Formula, Symmetry, Functional, Result
rhombohedral La₂MnPdO₆, "R-3, No. 148", "r²SCAN, averaged at 300 K", average hole effective mass 0.62 m_0
rhombohedral Cr(SH)S, "R3m, No. 160", hybrid DFT (HSE06), calculated bandgap 2.57 eV
cubic Tl₂CaZnF₆, "Fm-3m, No. 225", hybrid DFT (HSE06), calculated bandgap 5.52 eV
tetragonal Ba₅Sb₂Te₅F₆, "P4mm, No. 99", rev-vdW-DF2, magnetic moment per atom 0.00 μB per atom